First-principles data

Q: What does r2SCAN-D4/SMD//B3LYP-D4 with no outer waters give for the aqueous conversion of [Sb(H3SiO4)2(OH)(H2O)] (seesaw, singlet, ligand bound by 2 O, protonated at O ×6) to [Sb(H3SiO4)2(OH)(H2O)2] (square pyramidal, singlet, ligand bound by 2 O, protonated at O ×6) (balanced by liquid water; ligand, in any protonation state: silicate) (remark: not checked against measurements)?
A: The standard Gibbs energy change at 25 °C is 14.3 kJ/mol.

Task: estimate the rev-vdW-DF2//r2SCAN+rVV10 result for the removal of one surface atom as GaBr3(g) on originally bare GaN(10-10) in which 4.1 N per nm² were replaced by 3 Br apiece (0.99 nm² slab cell) (remark: not checked against measurements; a rebuilt layer, which a real surface needn't reach; an upper bound).
Answer: removal energy (at the easiest site found, with any ligands taken from the surface) 0.89 eV

Task: estimate the PBEsol (partly with r2SCAN force constants) + T-matrix and Boltzmann transport result for a B interstitial in zincblende GaAs (N_defect = 1e20 cm^-3, charge state -1, free-carrier scattering omitted) (remark: the same calculation in r2SCAN missed its lab check on dopants that give free carriers; the defect's scattering is probably a little low; from a small supercell, whose images affect the defect strongly).
Answer: reduction of the lattice thermal conductivity at 300 K 63 % and added thermal resistivity at 300 K 48 m K/kW

Task: estimate the r2SCAN result for Zr at the (11-21)[1-100] symmetric tilt grain boundary in hcp Ru (one solute atom per 0.84 nm²) (remark: not checked against measurements; the host has moments that may be an artifact).
Answer: free-surface segregation energy from a substitutional site in bulk Ru (negative if bound) (solute left where the cleavage finds it) -1.47 eV

Task: estimate the ωB97M-V/SMD//B3LYP-D4 result for the aqueous cleavage of the Si-O bond of Si(OH)3-OH by water (helped by H2SO4) (3 further explicit waters, etchant at 1 mol/L, its parts already together, associative path) (remark: this method missed its lab check; the change with temperature is unreliable).
Answer: Gibbs energy barrier at 80 °C (largest rise from the reactants or any minimum reached first) 71.4 kJ/mol, log10 of the Eyring rate per bond in s⁻¹ (80 °C, 1 mol/L of preassociated etchant) 2.3, Gibbs energy barrier at 160 °C (largest rise from the reactants or any minimum reached first) 87.3 kJ/mol and log10 of the Eyring rate per bond in s⁻¹ (160 °C, 1 mol/L of preassociated etchant) 2.4

Q: What does HISS give for N on Si's site next to Pt on Si's site in diamond cubic Si in Fd-3m (net spin 0 μB at charge +1 and 1 μB at charge 0) (remark: one charge is never the lowest (negative U); such values missed their lab check)?
A: The vertical emission energy if radiative (electron capture at charge +1) is 0.61 eV, the vertical photoionization energy (electron release from charge 0) is 0.90 eV, the vertical emission energy if radiative (hole capture at charge 0) is 0.52 eV and the vertical photoionization energy (hole release from charge +1) is 0.81 eV.

Q: What does rev-vdW-DF2 give for the elementary step Al(CH3CH(CH2)CH3)(C5H5)* -> Al(CH3CH(CH2)CH3)* + C5H5* over Al-terminated Ni2Al3(10-11) (remark: this method puts whole depositions too far uphill)?
A: The reaction energy (each species adsorbed separately) is -0.94 eV.

Q: What does r2SCAN+rVV10 give for the etch step (*O)2SiF2 + HF(g) + HF(g) → (*O)SiF3 + *OH + HF(g) (HF breaking the Si-O back bond, with a second HF as the proton's relay; once the site has reacted with 1 HF) on α-quartz SiO2(10-10) with 7.6 vicinal silanols per nm² (A_cell = 1.31 nm²) (remark: not checked against measurements; a better way to the gas may need less)?
A: The desorption energy of the gaseous product is 0.36 eV.